DFT results

When Cl atom loss from gaseous ScHCl2 to form ScHCl is calculated with B2GP-PLYP-D3(BJ)//ωB97X-D3(BJ) (remark: not checked against measurements), the BDE at 0 K is 5.25 eV.
We ran PBE0-D3(BJ)//ωB97X-D3(BJ) on the gas-phase dissociation Al(tBu)2 → Al(tBu) + tBu (remark: not checked against measurements) and found that its BDE at 0 K is 1.34 eV.
When cleavage of the W(CO)2–NH3 bond in gas-phase W(CO)2(NH3) is calculated with PBE0-D3(BJ)//ωB97X-D3(BJ) (remark: not checked against measurements), the BDE at 0 K is 1.49 eV.
When O atom loss from gaseous ReO2F3 to form ReOF3 is calculated with ωB97M-V//ωB97X-D3(BJ) (remark: not checked against measurements), the BDE at 0 K is 5.40 eV.
When the gas-phase dissociation Ta(iPr)F4 → Ta(iPr)F3 + F is calculated with r2SCAN-D4//ωB97X-D3(BJ) (remark: not checked against measurements), the BDE at 0 K is 6.14 eV.
We ran ωB97M-V//ωB97X-D3(BJ) on cleavage of the MoF4–NH2 bond in gas-phase MoF4(NH2) (remark: not checked against measurements) and found that its BDE at 0 K is 2.93 eV.
When cleavage of the AsO2–OH bond in gas-phase AsO2(OH) is calculated with B2GP-PLYP-D3(BJ)//ωB97X-D3(BJ) (remark: not checked against measurements), the BDE at 0 K is 3.13 eV.
When cleavage of the MoOCl–OH bond in gas-phase MoOCl(OH) is calculated with r2SCAN-D4//ωB97X-D3(BJ) (remark: not checked against measurements), the BDE at 0 K is 4.53 eV.
When the gas-phase dissociation YH(OMe)2 → Y(OMe)2 + H is calculated with PBE0-D3(BJ)//ωB97X-D3(BJ) (remark: not checked against measurements), the BDE at 0 K is 2.75 eV.
When F atom loss from gaseous ZrF2(NH2) to form ZrF(NH2) is calculated with r2SCAN-D4//ωB97X-D3(BJ) (remark: not checked against measurements; a ground state's spin is unsure), the BDE at 0 K is 7.00 eV.
When I atom loss from gaseous SOI2 to form SOI is calculated with CCSD(T)//ωB97X-D3(BJ) (remark: not checked against measurements), the BDE at 0 K is 1.00 eV.
We ran B2GP-PLYP-D3(BJ)//ωB97X-D3(BJ) on the gas-phase dissociation ZrH(NHMe)3 → Zr(NHMe)3 + H (remark: not checked against measurements) and found that its BDE at 0 K is 3.13 eV.
We ran ωB97M-V//ωB97X-D3(BJ) on F atom loss from gaseous RuH2F2 to form RuH2F (remark: not checked against measurements; a species has a lower, rearranged form) and found that its BDE at 0 K is 4.72 eV.
When cleavage of the Mo(NH3)–CO bond in gas-phase Mo(CO)(NH3) is calculated with r2SCAN-D4//ωB97X-D3(BJ) (remark: not checked against measurements; a ground state's spin is unsure), the BDE at 0 K is 1.56 eV.
When the gas-phase dissociation B(vinyl)Cl2 → B(vinyl)Cl + Cl is calculated with CCSD(T)//ωB97X-D3(BJ) (remark: not checked against measurements), the BDE at 0 K is 5.18 eV.
When the gas-phase dissociation HfCpH3 → HfH3 + Cp is calculated with r2SCAN-D4//ωB97X-D3(BJ) (remark: not checked against measurements), the BDE at 0 K is 4.78 eV.
When the gas-phase dissociation S(O)H → SH + O is calculated with B2GP-PLYP-D3(BJ)//ωB97X-D3(BJ) (remark: not checked against measurements), the BDE at 0 K is 4.09 eV.
When the gas-phase dissociation InMe(NEtMe) → In(NEtMe) + CH3 is calculated with CCSD(T)//ωB97X-D3(BJ) (remark: not checked against measurements), the BDE at 0 K is 0.74 eV.
We ran r2SCAN-D4//ωB97X-D3(BJ) on the gas-phase dissociation Ru(EtCp)(CO)2 → Ru(EtCp)(CO) + CO (remark: not checked against measurements) and found that its BDE at 0 K is 2.58 eV.
We ran PBE0-D3(BJ)//ωB97X-D3(BJ) on the gas-phase dissociation ZnH(OiPr) → ZnH + OiPr (remark: not checked against measurements) and found that its BDE at 0 K is 3.59 eV.
We ran r2SCAN-D4//ωB97X-D3(BJ) on the gas-phase dissociation W(C2Me2)(CO)4 → W(C2Me2)(CO)3 + CO (C2Me2: 2-butyne) (remark: not checked against measurements) and found that its BDE at 0 K is 2.03 eV.
We ran PBE0-D3(BJ)//ωB97X-D3(BJ) on the gas-phase dissociation Sc(SiMe3)Cl2 → Sc(SiMe3)Cl + Cl (remark: not checked against measurements) and found that its BDE at 0 K is 5.19 eV.
When F atom loss from gaseous TiF3Cl to form TiF2Cl is calculated with CCSD(T)//ωB97X-D3(BJ) (remark: not checked against measurements; some of this molecule's thresholds have a large triples correction), the BDE at 0 K is 5.66 eV.
When F atom loss from gaseous CHF2Cl to form CHFCl is calculated with CCSD(T)//ωB97X-D3(BJ) (remark: not checked against measurements), the BDE at 0 K is 5.04 eV.
When H atom loss from gaseous ZnH(NH2) to form Zn(NH2) is calculated with r2SCAN-D4//ωB97X-D3(BJ) (remark: not checked against measurements), the BDE at 0 K is 3.40 eV.
We ran CCSD(T)//ωB97X-D3(BJ) on H atom loss from gaseous BH2(NH3) to form BH(NH3) (remark: not checked against measurements; a ground state's spin is unsure; spin-contaminated) and found that its BDE at 0 K is 4.15 eV.
When the gas-phase dissociation MeOCH2CH2OMe → CH3OCH2CH2OCH2 + H (parent molecule: 1,2-dimethoxyethane) is calculated with B2GP-PLYP-D3(BJ)//ωB97X-D3(BJ) (remark: not checked against measurements), the BDE at 0 K is 4.00 eV.
When I atom loss from gaseous WOI to form WO is calculated with B2GP-PLYP-D3(BJ)//ωB97X-D3(BJ) (remark: not checked against measurements; a ground state's spin is unsure), the BDE at 0 K is 3.18 eV.
We ran ωB97M-V//ωB97X-D3(BJ) on the gas-phase dissociation AlCpH2 → AlH2 + Cp (remark: not checked against measurements) and found that its BDE at 0 K is 3.50 eV.
When the gas-phase dissociation ZnClI → ZnI + Cl is calculated with CCSD(T)//ωB97X-D3(BJ) (remark: not checked against measurements), the BDE at 0 K is 4.39 eV.
We ran B2GP-PLYP-D3(BJ)//ωB97X-D3(BJ) on the gas-phase dissociation BMeF2 → BMeF + F (remark: not checked against measurements) and found that its BDE at 0 K is 7.34 eV.
We ran B2GP-PLYP-D3(BJ)//ωB97X-D3(BJ) on the splitting of BBr(g) into atomic boron and atomic bromine (remark: not checked against measurements) and found that its BDE at 0 K is 4.27 eV.